HfZrO4 in Pc, Ga on Hf's site next to N on O's site, polar orthorhombic phase, Hf and Zr in alternate (001) planes, charge -1, spin 1/2, on the O site with 2 Hf and 1 Zr at a mean 2.11 Å, about C1 symmetry, nucleus: O with 1 Hf at 2.00 Å, 1 Ga at 2.10 Å and 1 Zr at 2.11 Å, 2.7 Å from the atom with the most spin
functional: DD-PBE0 on HSE06 geometries
remark: this charge is never the stable one; the sign means little, as η is near 1
CQ(¹⁷O): -1.85 MHz

β-SiC, silicon self-interstitial, 3C polytype, charge +3, spin 1/2, about C3v symmetry, nucleus: Si with 4 C at 1.82 to 1.83 Å and 6 Si at 2.38 to 2.40 Å, part of the defect and with the most spin
functional: r2SCAN on HSE06 geometries
remark: the cell is far too small for this state
site spin magnetisation (Voronoi-cell integration): 0.033 electrons

OsAl in Pm-3m, Au on Os's site
functional: PBEsol on r2SCAN geometries
remark: not checked against measurements
Au impurity formation energy, referenced to bulk Au and bulk Os: -0.38 eV

Si adatoms on Al/Cu-terminated η2-CuAl(001), axes b < c < a, lateral cell area: 1.23 nm²
functional: rev-vdW-DF2
electron work function at a surface coverage of 10.6 nm⁻²: 4.64 eV
average Bader charge per adsorbate at a coverage of 10.6 nm⁻²: -0.38 e
electron work function at a surface coverage of 12.2 nm⁻²: 4.75 eV
average Bader charge per adsorbate at a coverage of 12.2 nm⁻²: -0.26 e
electron work function at a surface coverage of 14.6 nm⁻²: 4.62 eV
average Bader charge per adsorbate at a coverage of 14.6 nm⁻²: -0.24 e